r2SCAN+rVV10 run on polar Pca2_1 ZrO2(001) slab between the (110) faces of two aluminum electrodes shorted together, 8 cation planes thick, fcc Al strained to fit the film, abrupt single-domain model, polarization counted from cubic fluorite, polarized from bottom to top, with one O moved from the film's outermost layer into the electrode at the top interface, one per 80 Å², neutral cell, planes counted from the interface that the polarization points away from (remark: not checked against measurements; the electrode is strained by up to 6.5%; an electrode reconstructed) finished: defect-induced band-edge shift in cation plane 7 (referenced to EF) = -0.07 eV, defect-induced band-edge shift in cation plane 8 (referenced to EF) = -0.03 eV